1. ScAgBaTe₃(10-1) (P2₁/m, monoclinic), outermost layer Ba, subsurface Te, from the bulk band edges: HSE electron affinity χ 2.01 eV
2. beta-Ga₂O₃, Li–Al complex (Li_Ga–Al_Ga): HSE (remark: another spin is within 0.1 eV) magnetic moment (q = +1) 3 Bohr magnetons
3. SrLiP(10-10) (P6₃/mmc, hexagonal), outermost layer Li (out of LiP), subsurface P (out of LiP) and 2 Sr: r²SCAN out-of-plane displacement of outer lithium atoms (positive away from the slab centre) -0.07 Å
4. Ir₃PdSe₈ (C2/m, monoclinic): r²SCAN+rVV10 exfoliation energy (E_exf) 47.9 meV/Å^2, per-atom exfoliation energy 189 meV per atom, exfoliation energy from a more stable stacking 48.5 meV/Å^2, density of states D(EF) of the free-standing layer 0.53 per eV per atom
5. m-HfO₂, Li–N complex (Liᵢ–N_O): PBE0 (remark: some electrons of N_O–Li_i(-2) may be the host's own; some electrons of Li_i(-1) may be the host's own) pairing energy for (N_O-Liᵢ)′′ from N_O′ + Liᵢ′ (positive means attraction) -0.04 eV
6. Ni₀.₇₅Pd₂.₂₅B (Pnma, orthorhombic), random substitutional alloy: r²SCAN formation enthalpy -0.20 eV/atom
7. MgGa2Se2S2 (R-3m): r²SCAN+rVV10 lattice strain on going from bulk to free-standing monolayer 0.0 %, center-to-center distance between adjacent layers in the bulk 12.53 Å, shortest distance between atoms in adjacent layers 3.97 Å
8. SnGaCuS₄(100) (I-4, tetragonal), outermost layer half a plane of S, subsurface half a plane of S and CuGaSn, from the bulk band edges: r²SCAN E_vac − E_VBM 6.06 eV
9. gamma-Li₃PO₄(100), outermost layer Li₂O₂, subsurface PO: r²SCAN occupied surface-state level above the bulk VBM 0.29 eV, tensile surface stress τ averaged over in-plane directions -0.1 N/m
10. FeIn(AsO4)2 (I-4m2), (100) surface, ending in 2 O over FeInAs2O4: r²SCAN+U occupied surface-state level above the bulk VBM 0.32 eV, tensile surface stress τ averaged over in-plane directions 2.0 N/m
11. Al₄CuPd₃(10-11) (R3, rhombohedral), outermost layer CuAl, subsurface PdAl: r²SCAN workfunction 4.33 eV
12. Al₃CoMn₂(100) (P4/mmm, tetragonal), outermost layer 3 Al, subsurface Mn₂Co: r²SCAN workfunction 3.64 eV